First-principles data

- 4H-SiC, (S_C–Ti_Si) defect complex, 4H polytype, charge +1, spin 1/2, on the quasi-cubic site of C and the quasi-cubic site of Si, about Cs symmetry, nucleus: S with 3 Si at 2.17 to 2.19 Å and 1 Ti at 2.39 Å, part of the defect, 2.39 Å from the atom with the most spin: PBEsol on HSE06 geometries (remark: not fully relaxed; the isotropic part lacks core polarization) ³³S hfcc a_iso -7.85 MHz, anisotropic ³³S hyperfine parameter b (A∥ = a + 2b) 0.14 MHz
- AlN, (Ge_Al–S_N) defect complex, charge +1, spin 1/2, about Cs symmetry, nucleus: S with 3 Al at 2.23 to 2.27 Å and 1 Ge at 2.34 Å, part of the defect, 2.34 Å from the atom with the most spin: hybrid DFT (HSE06) (remark: this charge is never the stable one; the isotropic part lacks core polarization) ³³S hfcc a_iso -0.62 MHz, anisotropic ³³S hyperfine parameter b (A∥ = a + 2b) -0.33 MHz
- monoclinic HfO2 (space group P21/c), Ca on Hf's site next to S on O's site, charge -1, spin 1/2, on the O site with 3 Hf at a mean 2.08 Å, about C1 symmetry, nucleus: S with 2 O at 2.35 to 2.57 Å, 3 Hf at 2.43 to 2.75 Å and 1 Ca at 2.90 Å, part of the defect and with the most spin: DD-PBE0 on HSE06 geometries (remark: this charge is never the stable one; the isotropic part lacks core polarization) ³³S hfcc a_iso 24.8 MHz, anisotropic ³³S hyperfine parameter b (A∥ = a + 2b) 62.5 MHz
- GaN, (Li_Ga–S_N) defect complex, charge 0, spin 1/2, about Cs symmetry, nucleus: S with 3 Ga at 2.23 to 2.25 Å and 1 Li at 2.25 Å, part of the defect, 3.19 Å from the atom with the most spin: PBEsol on HSE06 geometries (remark: the isotropic part lacks core polarization) ³³S hfcc a_iso 3.56 MHz, anisotropic ³³S hyperfine parameter b (A∥ = a + 2b) 3.49 MHz
- alpha-quartz SiO2, (C_O–S_O) defect complex, charge +1, spin 1/2, about C1 symmetry, nucleus: S with 1 C at 1.76 Å and 2 Si at 2.18 to 2.27 Å, part of the defect, 1.76 Å from the atom with the most spin: PBEsol on HSE06 geometries (remark: the isotropic part lacks core polarization) ³³S hfcc a_iso 35.8 MHz, anisotropic ³³S hyperfine parameter b (A∥ = a + 2b) 10.7 MHz